{"formula": "low-density amorphous InGaZnO4 (4.75 g/cm³)", "case": "In atom (bonded to 4 O; 3.86 Å from the defect) at an O vacancy holding one H (charge +1; as H on metal; the missing O was bonded to 1 Ga and 3 Zn; nearest metals Ga at 1.7 Å, Zn at 2.0 Å, Zn at 2.3 Å, Zn at 2.6 Å and Ga at 3.8 Å)", "xc": "r2SCAN", "remark": "not checked against measurements; a learned potential made the glass; without the cell's charged background, about 0.2 eV higher per unit of positive charge; with the core hole its sign may differ", "initial-state In 1s binding-energy shift (relative to its element's mean in the defect-free film) [eV]": 0.41, "initial-state In 1s binding-energy shift (relative to the same atom without the defect) [eV]": 0.20}